Crystal & Case & Theory & Remark & Result \\
\hline
clean Si(001)-(2×1) surface, εxx = εyy = +1.5% & reaction SiHCl3(g) → SiHCl2* + Cl* (dissociative adsorption; the two halves go to the two atoms of one dimer) at whichever two nearby dimer atoms give the lowest path (bare Si and bare Si), 2.44 nm² cell & r2SCAN+rVV10 & - & R(Si-Si) in the transition-state geometry, new bond 3.06 Å; TS distance between the Cl and Si atoms that become bonded 2.39 Å; R(Si-Cl) in the transition-state geometry, bond broken 2.16 Å; lower bound on the TS imaginary frequency 87 cm^-1 \\
clean Si(001)-2×1 with one Sb atom just underneath the site & reaction Si2H6(g) → Si2H5* + H* (dissociative adsorption) at the two atoms of one dimer (bare Si and bare Si), 2.36 nm² cell & r2SCAN+rVV10 & its electronic state is in doubt & R(Si-Si) in the transition-state geometry, new bond 2.77 Å; TS distance between the H and Si atoms that become bonded 1.58 Å; R(Si-H) in the transition-state geometry, bond broken 1.78 Å; lower bound on the TS imaginary frequency 155 cm^-1 \\
clean Ge(001)-2×1, with its top layer of Si & reaction SiH2Cl2(g) → SiHCl2* + H* (dissociative adsorption) at the two atoms of one dimer (bare Si and bare Si), 2.56 nm² cell & r2SCAN+rVV10 & - & R(Si-Si) in the transition-state geometry, new bond 2.90 Å; TS distance between the H and Si atoms that become bonded 1.67 Å; R(Si-H) in the transition-state geometry, bond broken 1.61 Å; lower bound on the TS imaginary frequency 87 cm^-1 \\
clean Si(001)-2×1, with one Sn atom just under the site & reaction SiH4(g) → SiH3* + H* (dissociative adsorption) at the two atoms of one dimer (bare Si and bare Si), 2.36 nm² cell & r2SCAN+rVV10 & - & R(Si-Si) in the transition-state geometry, new bond 2.80 Å; TS distance between the H and Si atoms that become bonded 1.59 Å; R(Si-H) in the transition-state geometry, bond broken 1.73 Å; lower bound on the TS imaginary frequency 181 cm^-1 \\